ordered Sn₀.₂₅Si₀.₇₅ in Pmmn, No. 59, (100)-oriented surface, 8.1 Å film, hydrogen-capped / MS-B86bl / calculated energy band gap 1.58 eV
Mg₆TiO₈ in Fm3̄m, No. 225, Ga_Mg, 16.7% Ga / DFT-LDA (remark: doubtful: the moment doesn't fit the electron count, so bands are partly filled on this k-mesh) / net spin magnetic moment per cell 0.664 μ_B / maximum atom-resolved spin moment 0.661 μ_B
SrPd2InSn in P4/nmm / r²SCAN / ΔH_f -0.74 eV per atom
tetragonal diiron boride in I4/mcm, No. 140 / MS-PBEl / magnetic moment per atom 1.45 μB/atom; vs experimental value: saturation moment per atom 1.27 μB (extrapolated to 0 K)
SrCaNI in R3̄m, No. 166, (112̄0)-oriented surface, 7.7 Å film / PBEsol+D3(BJ) / electron affinity χ 1.73 eV
In5Ga3P6Sb2 in Fmm2, Mg substituting for In (next to 4 P), 1 in 10 / SCAN+rVV10 (remark: doubtful: it includes the strain energy of another functional's geometry) / energy of substitution -0.23 eV
Ba₂SrCaSe₄ in P2/m, No. 10, As_Se (next to 3 Ba, 2 Ca and 1 Sr), 1 in 24 / PET-OMat-S+D3(BJ) (machine-learned potential) / energy of substitution 2.58 eV
La₂YSc in R3m, No. 160 / SevenNet-0 (machine-learned potential) / ΔH_f 0.06 eV per atom